Computed values

compound  case  method  remark  IAO atomic charge of silicon in the electronic ground state [e]
SiO2 film on the Si(001) substrate in model 3  Si atom (bonded to 1 O at 1.64 Å and 3 Si at 2.33 to 2.35 Å; 2.9 Å from the defect's centre; 2.4 Å into the Si from the interface) at a regular Si-Si bond with added F (charge 0; spin moment 1 μB; 0.5 Å into the Si from the interface) in a stack  HSE  one small model of the interface; the passivant doesn't stay bonded at the defect; the named bond stays whole, and another breaks  0.47